{"formula": "wurtzite GaN", "case": "iron on the gallium site adjacent to a nitrogen interstitial, charge +2, spin 2, about C1 symmetry, nucleus: Ga with 4 N at 1.93 to 1.97 Å, 3.19 Å from the atom with the most spin", "xc": "r²SCAN on HSE06 geometries", "remark": "may be spin-contaminated; the isotropic part lacks core polarization; in a test radical the isotropic part was over 25% off the all-electron value", "gallium-69 contact hyperfine constant [MHz]": 9.84, "⁶⁹Ga anisotropic hyperfine parameter b (A∥ = a + 2b) [MHz]": 1.25}
{"formula": "monoclinic Ga₂O₃", "case": "chlorine on the oxygen site adjacent to nitrogen on the oxygen site, charge +1, spin 1/2, on the O site with 3 Ga at a mean 1.91 Å and the O site with 3 Ga at a mean 1.87 Å, about C1 symmetry, nucleus: Ga with 4 O at 1.82 to 1.88 Å, 3.4 Å from the atom with the most spin", "xc": "DD-PBE0 on HSE06 geometries", "remark": "the isotropic part lacks core polarization", "gallium-69 contact hyperfine constant [MHz]": -6.78, "⁶⁹Ga anisotropic hyperfine parameter b (A∥ = a + 2b) [MHz]": 0.39}